Computed values

- 4H-silicon carbide, complex of substitutional sulfur on the carbon site and substitutional germanium on the silicon site, on the hexagonal site of C and the hexagonal site of Si, net spin 1 μB at charge +1 and 0 μB at charge 0: HISS (remark: the pair isn't bound at some charges; such values missed their lab check) relaxation energy in charge state +1, from the equilibrium geometry of charge state 0 0.68 eV, S (q = +1, from the q = 0 geometry) 12, effective mode energy in charge state +1, one-dimensional +1/0 configuration coordinate 54 meV, relaxation energy in charge state 0, from the equilibrium geometry of charge state +1 0.45 eV, S (q = 0, from the q = +1 geometry) 7.2, effective mode energy in charge state 0, one-dimensional +1/0 configuration coordinate 57 meV
- B1 magnesium oxide, substitutional germanium on the magnesium site, net spin 0 μB at charge +2 and 1 μB at charge +1: DFT-HSE06 (remark: one charge is never the lowest (negative U); from an extrapolated curve; such values missed their lab check) relaxation energy in charge state +1, from the equilibrium geometry of charge state +2 1.88 eV, S (q = +1, from the q = +2 geometry) 26